O_i point defect near the interface of a-Al2O3 on a-InGa3Zn2O8 (0.9 Å into the amorphous InGa3Zn2O8 from interface 2, bonded to 1 Al + 1 In + 1 O at charge +2, bonded to 1 Ga + 1 In + 1 Zn at charge -2) was studied in HSE06 (remark: one site in one model; shallow levels aren't counted; includes a wider rearrangement of the stack; the defect moves or rebonds away from this site; its depth differs with its charge), where its most stable defect charge state with the Fermi energy at the amorphous InGa3Zn2O8 valence-band edge equals 2 e and its defect charge state with the Fermi level at the conduction band edge of amorphous InGa3Zn2O8 equals -2 e. Within HSE06, V_Ga decorated with H near the a-HfO2/a-InGa3Zn2O8 interface (3.0 Å into the amorphous InGa3Zn2O8 from interface 1) (remark: one site in one model; shallow levels aren't counted; the passivant doesn't stay bonded at the defect; the defect moves or rebonds away from this site; includes a wider rearrangement of the stack; its depth differs with its charge) is found to have a most stable defect charge state with the Fermi energy at the amorphous InGa3Zn2O8 valence-band edge of 4 e and a defect charge state with the Fermi level at the conduction band edge of amorphous InGa3Zn2O8 of -2 e.